crystal, symmetry, system, method, remark, result
Pb on Ga's site in free-standing monolayer GaSe, -, -, r2SCAN+rVV10 with spin–orbit coupling, such values missed their lab check, (0/+1) charge transition level above the VBM 1.18 eV; (0/+1) charge transition level below the CBM 1.39 eV; absolute (+1/0) transition level (vacuum level = 0) -4.88 eV; (-1/0) charge transition level above the VBM 1.85 eV; (-1/0) charge transition level below the CBM 0.72 eV; absolute (0/-1) transition level (vacuum level = 0) -4.21 eV
cubic ordered In0.25Al0.75As, No. 215, "Rh on the Al site, alloy with ordered site occupancies", DFT-HSE06, less sure for a partly filled d or f shell, (0/+1) charge transition level above the VBM 0.49 eV; (0/+1) charge transition level below the CBM 1.66 eV; (-1/0) charge transition level above the VBM 1.10 eV; (-1/0) charge transition level below the CBM 1.05 eV; (-2/-1) charge transition level above the VBM 1.78 eV; (-2/-1) charge transition level below the CBM 0.37 eV